Calculated properties

LuF3 (space group P-3c1), (0001) surface, 6.8 Å film / optB88-vdW / ionization potential 9.19 eV
Au(111) surface (space group Fm-3m), film thickness 4.7 Å / MS2 / density of states within about 0.2 eV of the Fermi level 0.308 states/eV per atom